DFT results

* NiCoIn (No. 194): DFT-PBE cell volume per atom 14.1 Å3/atom
* Si2GeN4 (No. 1), under uniaxial strain of +1% in the [010] direction: DFT-PBEsol cell volume per atom 11.2 Å3/atom
* Zr5C2O3 (No. 166): LAK (remark: doubtful: it includes the strain energy of another functional's geometry) enthalpy of formation -1.90 eV/atom
* Mg2Cd2HgSe5 (P3m1), +3% biaxial strain in the (11-20) plane: DFT-PBE E_strained − E_unstrained 10.40 meV per atom, mean biaxial stress (tension positive) 2.007 GPa
* MgZnO2 (No. 12): DFT-PBE enthalpy of formation -1.99 eV/atom
* HfTiAg (No. 107), (100)-plane biaxial strain: +0.5%: PET-MAD-S 1.6 (machine-learned potential) cell volume per atom 18.9 Å3/atom
* AlCNi3 (No. 221): DFT-r2SCAN cell volume per atom 10.5 Å3/atom
* Li6MgCl8 (No. 225), (110)-plane biaxial strain: -0.75%: DFT (LDA) ρ_calc 2.354 g/cm3, mean distance to the closest neighbouring atom 2.464 Å, minimum first-shell coordination distance d_min of Mg 2.445 Å, d_max from Mg to its first coordination shell 2.449 Å, out-of-plane strain normal to (110) 0.465 %
* Ba2SrTi3O9 (No. 38), (001)-plane biaxial strain: -1.5%: mBJ electron band mass 0.84 mₑ
* In2GaAs3 (Imm2): DFT-r2SCAN cell volume per atom 26.5 Å3/atom
* Hf5C2N3 (C2/m): DFT-PBE minimum first-shell coordination distance d_min of C 2.269 Å, d_max from C to its first coordination shell 2.289 Å
* MgSO (No. 146): MACE-MPA-0 (machine-learned potential) enthalpy of formation -1.50 eV/atom
* In6SbAs2P3 (No. 157), under biaxial strain of +2% in the (0001) plane, other dimensions fixed: GFN1-xTB (tight binding) E_strained − E_unstrained 8.809 meV per atom, mean biaxial stress (tension positive) 2.386 GPa
* PtInAl2 (No. 164): DFT-PBEsol ρ_calc 7.552 g/cm3, mean distance to the closest neighbouring atom 2.568 Å, unit cell dimension a 4.149 Å, c-axis length 5.368 Å, average In-site bond length (8 nearest neighbors) 2.951 Å
* Cd2SeTe (No. 156), (0001)-plane biaxial strain: -0.8%: bond-order (force field) softest optical mode frequency at q = 0 (negative if unstable) 55.54 cm-1
* PtCu3 (Pm-3m), at 2.5 GPa: MEAM (force field) cell volume per atom 12.5 Å3/atom